DFT results

formula; space group; method; result; experimental value
NaGaGeO4; I-4; r²SCAN; electron band mass 0.42 m0; -
LBO (lithium triborate); #33; r²SCAN; calculated band gap 7.17 eV; band gap = 7.78 eV (298 K, direct)
inverse spinel magnesium orthotitanate; #74; r²SCAN; "electron m* (∥ b) 0.87 m0; m_e*[100] 2.3 m0; effective electron mass in the c direction 14 m0"; -
VRh2Pd; #123; r2SCAN with spin–orbit coupling; "m_L(V) with spins along the c direction -0.006 μB; m_orb(V) for M ∥ a -0.009 μB"; -